DFT results

With HSE06 on r2SCAN geometries, we obtain for an O atom (bonded to 1 In and 2 Ga; 1.71 Å from the defect) at interstitial H (charge -1; as a hydroxyl; nearest metals Zn at 2.5 Å, Ga at 2.6 Å, Ga at 2.6 Å, Zn at 2.7 Å and In at 3.0 Å) in amorphous InGaZnO₄ (a-InGaZnO₄) (remark: such values missed their lab check; a learned potential made the glass; it may ionize in a larger cell; metals trap two of the electrons, and in HSE06 such forms are almost never as stable as charge +1; includes a lasting rearrangement of the glass) a quadrupole coupling C_Q of ¹⁷O of -5.01 MHz.